Crystal & Symmetry & Case & Method & Remark & Density of states within about 0.4 eV of the Fermi level [states/eV per atom] \\
\hline
rhombohedral SrMg2Rh & R3m, No. 160 & Cd_{Mg} (site 1 of 2), site fraction 1/16 & HSE & - & 0.389 \\
monoclinic YPd6Cu6 & C2/m, No. 12 & Cd_{Pd} (site 3 of 3), site fraction 1/12 & r²SCAN & - & 0.331 \\
La2Rh2Au & P4/mbm & - & r2SCAN+SOC & - & 0.573 \\
GaSiSn2Bi2 & Pm & - & HSE12s & - & 0.441 \\
CoAuSn4 & P4/mmm & - & r²SCAN & - & 0.451 \\
tetragonal SrNb5O8 & P4/m, No. 83 & Zr_{Nb} (4-fold site), site fraction 1/10 & r2SCAN+SOC & doubtful: the average over energy may be far from the value at the Fermi level itself, and can even change the other way & 0.199 \\
orthorhombic ZrMoN2 & Pnma, No. 62 & C_{N} (next to 3 Mo and 3 Zr), site fraction 1/16 & HSE & - & 0.201 \\
W7Co6 & R-3m & - & r2SCAN+rVV10 & - & 0.813 \\
tetragonal FeNiGa2 & P4/mmm, No. 123 & - & GGA-PBEsol & - & 0.565 \\
hexagonal Zr6FeAs2 & P-62m, No. 189 & Sn_{As}, site fraction 1/6 & LDA & - & 0.956 \\
tetragonal HfZrCN & I-4m2, No. 119 & - & optB88-vdW & - & 0.244 \\
rhombohedral CaCu3S3 & R-3, No. 148 & Sr_{Ca}, site fraction 1/8 & r2SCAN+SOC & - & 0.630 \\